Simulation summary

compound & space group & theory & result \\
\hline
Ni1 P1 Zr4 & P4/mcc & r2SCAN & field gradient Vzz (Zr) 4.83 ×10²¹ V/m²; field gradient's asymmetry (Zr) 0.34; quadrupole coupling size (Zr) 20.6 MHz; highest NQR line (Zr) 6.04 MHz; field gradient Vzz (Ni) 2.82 ×10²¹ V/m²; field gradient's asymmetry (Ni) 0.00 \\
Al1 Pt4 Y1 Zn2 & R-3m & r2SCAN & field gradient Vzz (Y) -3.59 ×10²¹ V/m²; field gradient's asymmetry (Y) 0.00; field gradient Vzz (Zn) 5.61 ×10²¹ V/m²; field gradient's asymmetry (Zn) 0.00; quadrupole coupling size (Zn) 16.6 MHz; highest NQR line (Zn) 4.97 MHz \\
Mn1 Rh9 V2 & P4/mmm & r2SCAN & field gradient Vzz (V) 0.05 ×10²¹ V/m²; field gradient's asymmetry (V) 0.00; quadrupole coupling size (V) 0.062 MHz; highest NQR line (V) 0.013 MHz; field gradient Vzz (Mn) 0.44 ×10²¹ V/m²; field gradient's asymmetry (Mn) 0.00 \\
ordered Sr$_{0.5}$Ca$_{0.5}$Ga$_{0.5}$Al$_{0.5}$ & Amm2 & r2SCAN & field gradient Vzz (Sr) -1.30 ×10²¹ V/m²; field gradient's asymmetry (Sr) 0.98; quadrupole coupling size (Sr) 9.56 MHz; highest NQR line (Sr) 1.46 MHz; field gradient Vzz (Ca) 0.30 ×10²¹ V/m²; field gradient's asymmetry (Ca) 0.56 \\
pararammelsbergite (nickel diarsenide) & - & r2SCAN & field gradient Vzz (Ni) -1.73 ×10²¹ V/m²; field gradient's asymmetry (Ni) 0.67; quadrupole coupling size (Ni) 6.78 MHz; highest NQR line (Ni) 3.64 MHz \\
In1 Ni9 Si2 & P4/mmm & r2SCAN & field gradient Vzz (In) 2.88 ×10²¹ V/m²; field gradient's asymmetry (In) 0.00; quadrupole coupling size (In) 53.8 MHz; highest NQR line (In) 8.97 MHz; field gradient Vzz (Si) -0.34 ×10²¹ V/m²; field gradient's asymmetry (Si) 0.00 \\
Ba8Rh2O & C2/m & r2SCAN+rVV10 & field gradient Vzz (Rh) 3.18 ×10²¹ V/m²; field gradient's asymmetry (Rh) 0.82; field gradient Vzz (O) 0.85 ×10²¹ V/m²; field gradient's asymmetry (O) 0.13; quadrupole coupling size (O) 0.528 MHz; highest NQR line (O) 0.158 MHz \\
thallous cobaltinitrite & Fm-3 & r2SCAN+U & field gradient Vzz (Co) 0.00 ×10²¹ V/m²; field gradient Vzz (N) -7.91 ×10²¹ V/m²; field gradient's asymmetry (N) 0.26; quadrupole coupling size (N) 3.91 MHz; highest NQR line (N) 3.18 MHz; field gradient Vzz (O) -20.6 ×10²¹ V/m² \\
Ca1 Hg2 O6 Te1 & R-3 & r2SCAN & field gradient Vzz (O) 10.4 ×10²¹ V/m²; field gradient's asymmetry (O) 0.71; quadrupole coupling size (O) 6.44 MHz; highest NQR line (O) 1.79 MHz \\
Au1 Mn1 Ti2 & P4/mmm & r2SCAN & field gradient Vzz (Ti) 0.64 ×10²¹ V/m²; field gradient's asymmetry (Ti) 0.00; quadrupole coupling size (Ti) 3.84 MHz; highest NQR line (Ti) 0.823 MHz; field gradient Vzz (Mn) 0.55 ×10²¹ V/m²; field gradient's asymmetry (Mn) 0.00 \\
Sc1 Sr1 Te4 Y1 & P2/m & r2SCAN+rVV10 & field gradient Vzz (Sc) -2.11 ×10²¹ V/m²; field gradient's asymmetry (Sc) 0.13; quadrupole coupling size (Sc) 11.2 MHz; highest NQR line (Sc) 2.40 MHz \\
FrKPo2 & P-6m2 & r2SCAN+rVV10 & field gradient Vzz (Po) 191 ×10²¹ V/m²; field gradient's asymmetry (Po) 0.00 \\
Rh1 Ru1 Se4 Ti1 & Cm & r2SCAN & field gradient Vzz (Rh) 2.27 ×10²¹ V/m²; field gradient's asymmetry (Rh) 0.01; field gradient Vzz (Ti) -3.81 ×10²¹ V/m²; field gradient's asymmetry (Ti) 0.34; quadrupole coupling size (Ti) 22.8 MHz; highest NQR line (Ti) 4.82 MHz \\
In1 Ir2 Ti6 & C2/m & r2SCAN & field gradient Vzz (In) -9.47 ×10²¹ V/m²; field gradient's asymmetry (In) 0.42; quadrupole coupling size (In) 177 MHz; highest NQR line (In) 29.1 MHz \\
La2 Pt8 Sb1 & Amm2 & r2SCAN & field gradient Vzz (La) -7.05 ×10²¹ V/m²; field gradient's asymmetry (La) 0.55; quadrupole coupling size (La) 35.1 MHz; highest NQR line (La) 7.29 MHz; field gradient Vzz (Sb) 7.66 ×10²¹ V/m²; field gradient's asymmetry (Sb) 0.58 \\
C3 O2 Zr6 & C2/m & r2SCAN & field gradient Vzz (O) -0.51 ×10²¹ V/m²; field gradient's asymmetry (O) 0.29; quadrupole coupling size (O) 0.316 MHz; highest NQR line (O) 0.093 MHz \\